Simulation summary

| formula | symmetry | case | functional | result | experimental value |
|---|---|---|---|---|---|
| TiAl2 | Cmmm | - | DFT-PBEsol | reflectance (589 nm) 56.05 %; refractive index at 589 nm 3.099; optical constant k at λ = 589 nm 3.377; refractive index at 193 nm 1.170; optical constant k at λ = 193 nm 3.165 | - |
| stannite SnHgCu2Se4 | - | +2% (001) biaxial strain, out-of-plane dimension fixed | DFT-r2SCAN | reflectance (589 nm) 27.94 %; refractive index at 589 nm 2.719; optical constant k at λ = 589 nm 1.123; refractive index at 193 nm 2.073; optical constant k at λ = 193 nm 1.719 | - |
| Pd4YCaSi2P2 | No. 99 | uniaxial strain ∥ [110]: +3% | DFT-r2SCAN | reflectance (589 nm) 44.22 %; refractive index at 589 nm 2.445; refractive index at 193 nm 1.907; optical constant k at λ = 193 nm 1.671 | - |
| AlIn2P3 | No. 12 | - | DFT-r2SCAN | reflectance (589 nm) 49.01 %; refractive index at 589 nm 3.955; optical constant k at λ = 589 nm 2.544; refractive index at 193 nm 1.093; optical constant k at λ = 193 nm 2.463 | - |
| AlLaBi2O6 | No. 123 | - | DFT-PBEsol | reflectance (589 nm) 42.42 %; refractive index at 589 nm 3.818; optical constant k at λ = 589 nm 1.820; refractive index at 193 nm 0.650; optical constant k at λ = 193 nm 0.716 | - |
| AgRh5P | No. 123 | lattice fixed to that of Pd5AgP | DFT-r2SCAN | reflectance (589 nm) 69.23 %; refractive index at 589 nm 2.054; optical constant k at λ = 589 nm 4.168; refractive index at 193 nm 1.298; optical constant k at λ = 193 nm 1.777 | - |
| C2H3HgClN | P21/m | - | rev-vdW-DF2 | reflectance (589 nm) 12.54 %; refractive index at 589 nm 2.082; optical constant k at λ = 589 nm 0.151; refractive index at 193 nm 1.664; optical constant k at λ = 193 nm 0.853 | - |
| Ti2VSi3C6 | No. 156 | uniaxial strain ∥ [11-20]: +2% | r²SCAN+rVV10 | reflectance (589 nm) 36.33 %; refractive index at 589 nm 3.876; optical constant k at λ = 589 nm 0.760; refractive index at 193 nm 1.748; optical constant k at λ = 193 nm 1.838 | - |
| SiC | P3m1 | +0.75% shear strain between [11-20] and [0001] | HSE06+BSE | reflectance (589 nm) 21.61 %; refractive index at 589 nm 2.737 | unstrained SiC (phase not stated): refractive index 2.65 (visible) |
| NiAs-type ScTe | P63/mmc | -1.5% biaxial strain in the (10-10) plane | LAK | reflectance (589 nm) 15.63 %; refractive index at 589 nm 1.616; optical constant k at λ = 589 nm 0.905; refractive index at 193 nm 1.968; optical constant k at λ = 193 nm 2.431 | - |
| AuGeSb | No. 216 | uniaxial strain ∥ [110]: +2% | r²SCAN-L | reflectance (589 nm) 69.02 %; refractive index at 589 nm 2.759; optical constant k at λ = 589 nm 4.636; refractive index at 193 nm 0.743; optical constant k at λ = 193 nm 2.218 | - |
| ZrPbO3 | No. 167 | under +1.5% shear between [1-100] and [0001] | HSE06+BSE | reflectance (589 nm) 20.22 %; refractive index at 589 nm 2.634 | unstrained ZrPbO3 (Pbam): refractive index 2.16 (at 589 nm, least principal value) |
| In8AuAg | No. 21 | - | DFT-r2SCAN | reflectance (589 nm) 84.16 %; refractive index at 589 nm 1.514; optical constant k at λ = 589 nm 5.647; refractive index at 193 nm 0.473; optical constant k at λ = 193 nm 1.692 | - |
| FeCaSb2O6 | No. 146 | - | OFR2 | reflectance (589 nm) 19.12 %; refractive index at 589 nm 2.505; optical constant k at λ = 589 nm 0.321; refractive index at 193 nm 1.954; optical constant k at λ = 193 nm 1.137 | - |
| InB3NP3 | No. 6 | under 6 GPa pressure | SOGGA | reflectance (589 nm) 43.07 %; refractive index at 193 nm 1.572; optical constant k at λ = 193 nm 2.381 | - |
| VTaSi6C8 | No. 6 | uniaxial strain ∥ [100]: -1.5% | DFT-r2SCAN | reflectance (589 nm) 28.80 %; refractive index at 589 nm 3.263; optical constant k at λ = 589 nm 0.396; refractive index at 193 nm 2.862; optical constant k at λ = 193 nm 1.352 | - |